r2SCAN+rVV10 run on (C₂H₆OS)(CH₂Cl₂) [P1̄, No. 2] finished: E above hull = 179 meV per atom, E_coh = 3.67 eV atom⁻¹, mass per unit volume = 1.58 g/cm3
r2SCAN run on Ca-Au-Ga compound CaAu₃Ga₃ [P2₁/m, No. 11] finished: optical absorption per unit volume of a small spherical particle in water between 400 and 700 nm = 17 μm²/μm³, optical absorption per unit volume of a small spherical particle in water between 700 and 1350 nm = 2.9 μm²/μm³
r2SCAN+rVV10 run on C₁₂H₁₆ClN [P2₁, No. 4] finished: m* of holes at 2° from the a-axis = 2.9 mₑ, hole effective mass along the b axis = 4.1 mₑ
r2SCAN run on YAgAs2 [I4/mmm] finished: Bader volume averaged over Y sites = 15.3 Å^3, Bader volume averaged over Ag sites = 17.8 Å^3, Bader volume averaged over As sites = 24.6 Å^3
r2SCAN run on YGa2 [Imma] finished: average Bader charge of Y = 1.52 e, average Bader charge of Ga = -0.76 e
HSE06 run on potassium cerium bromide (KCeBr₄) [C2/m, No. 12] finished: theoretical band gap E_g = 4.25 eV
r2SCAN run on Y3Mg2RhIr2Zn [Amm2] finished: mean atomic volume = 19.9 A^3/atom
r2SCAN run on ZrAgZn10 [Pmmm] finished: partial DOS of Zr 4d states at E_F per eV and Zr atom = 1.13, partial DOS of Ag 4d states at E_F per eV and Ag atom = 0.022, partial DOS of Zn 3d states at E_F per eV and Zn atom = 0.006
r2SCAN run on scandium platinum silicide (ScPt₂Si₂) [P4/nmm, No. 129] finished: mean imaginary dielectric constant ε₂ due to interband transitions at wavelengths of 800 to 2500 nm = 21
r2SCAN+rVV10 run on La-Zn-Sn-Bi compound La₂ZnSnBi₃ [P4̄m2, No. 115] finished: bare intraband plasma frequency ħω_p = 3.53 eV, minimum unscreened ħω_p over polarizations = 2.21 eV, lowest bulk plasmon energy = 13.13 eV, solar absorptance of an opaque sample = 47 %, VLT (10 nm film) = 26 %, bandwidth of hyperbolic dispersion = 0.00 eV
r2SCAN run on nickel zirconium antimonide (Ni₂ZrSb) [P6₃/mmc, No. 194] finished: Ni 3d orbital occupancy per atom = 8.9, Ni 3d-band center vs. E_F (occupied states) = -2.07 eV, Zr 4d orbital occupancy per atom = 3.2, Zr 4d-band center vs. E_F (occupied states) = -2.59 eV, Sb 5s orbital occupancy per atom = 1.5, Sb 5s-band center vs. E_F (occupied states) = -10.82 eV
r2SCAN run on lanthanum nickel antimonide (La₃Ni₆Sb₅) [Pmmn, No. 59] finished: Sb 5s orbital occupancy per atom = 1.5, Sb 5s-band center vs. E_F (occupied states) = -9.94 eV, Sb 5p orbital occupancy per atom = 3.6, Sb 5p-band center vs. E_F (occupied states) = -3.43 eV
r2SCAN run on Ti-Pd-Pt compound Ti₂Pd₃Pt₃ [P6₃/mmc, No. 194] finished: shortest Pd–Pt bond length = 2.76 Å, NN Pt–Pt separation = 2.76 Å, shortest Ti–Pd bond length = 2.76 Å
r2SCAN run on MnIrPtAl [I-4m2] finished: mean atomic volume = 14.1 A^3/atom
r2SCAN run on Ruddlesden–Popper Na₂Eu₂Ti₃O₁₀ finished: volume scaling exponent of the magnetic moment = 0.18, bulk modulus = 129 GPa
r2SCAN + spin-orbit coupling run on niobium vanadium chloride (NbVCl₆) [P3̄1m, No. 162] finished: Nb orbital moment for magnetization along the c axis = -0.003 Bohr magnetons, V orbital moment for magnetization along the c axis = -0.026 Bohr magnetons, m_orb(Nb) for M ∥ [1 1̄ 0] = -0.048 Bohr magnetons, m_orb(V) for M ∥ [1 1̄ 0] = -0.018 Bohr magnetons